Computed values

At the r2SCAN+U level, orthorhombic RaLa<sub>2</sub>Cr<sub>2</sub>TiO<sub>9</sub> (Cmmm, No. 65) shows a formation energy of -3.20 eV per atom.
According to r2SCAN meta-GGA, orthorhombic Ba<sub>2</sub>Mg (Pnma, No. 62) has a formation energy of -0.03 eV per atom.
According to r2SCAN meta-GGA, cubic CaLaInAl (F-43m, No. 216) has a nearest neighbours (Ca–Al) of 3.33 Å, a nearest neighbours (Ca–In) of 3.33 Å and a nearest neighbours (La–In) of 3.33 Å.
At the r2SCAN+U level, CaV4O8 (C2/m) shows a field gradient Vzz (Ca) of -4.63 ×10²¹ V/m², a field gradient's asymmetry (Ca) of 0.17, a quadrupole coupling size (Ca) of 4.56 MHz and a highest NQR line (Ca) of 0.975 MHz.
At the r2SCAN meta-GGA level, orthorhombic PdPt<sub>2</sub>B (Pnma, No. 62) shows a unscreened plasma energy of free electrons of 4.49 eV, a least unscreened plasma energy over polarisations of 3.44 eV, a lowest plasmon of 22.94 eV, a plasmonic quality −ε1/ε2 at 633 nm of 0.28, a sunlight absorbed by an opaque piece of 37 % and a daylight through a 10 nm film of 25 %.
At the r2SCAN meta-GGA level, monoclinic OsGe<sub>2</sub> (C2/m, No. 12) shows a sunlight absorbed by an opaque piece of 55 %, a daylight through a 10 nm film of 25 %, a width of hyperbolic range of 0.00 eV and a mean interband ε2 from 800 to 2500 nm of 7.1.
At the r2SCAN meta-GGA level, tetragonal NaTlCd<sub>2</sub>O<sub>4</sub> (I4/mmm, No. 139) shows a hole mass (in the ab plane) of 1.6 m_e and a hole mass (along c) of 0.48 m_e.
At the r2SCAN meta-GGA level, tetragonal ScCrRh<sub>6</sub> (P4/mmm, No. 123) shows an elastic constant (C11) of 381 GPa, an elastic constant (C12) of 102 GPa, an elastic constant (C13) of 169 GPa, an elastic constant (C33) of 322 GPa, an elastic constant (C44) of 157 GPa and an elastic constant (C66) of 81.3 GPa.